| crystal | symmetry | system | method | magnetic moment [μ_B/atom] |
|---|---|---|---|---|
| Ba2VNbO6 | P4/mmm, tetragonal | -0.75% [001] uniaxial strain | DFT-PBEsol | 0.15 |